Simulation summary

According to HSE06, the (10-10) surface of KRhTe2 [P-3m1] (7.1 Å film) (remark: doubtful: it includes the strain energy of another functional's geometry) has a surface energy per unit area of 0.5 J m-2.